PET-OMat-S (machine-learned potential) run on Mn₉Co₂Pt (P3̄m1, trigonal) (remark: doubtful: the cell and its end members may not have kept one structure) finished: mixing enthalpy with respect to Pm3̄m Mn₃Co and Pm3̄m Mn₃Pt = 9.098 meV atom⁻¹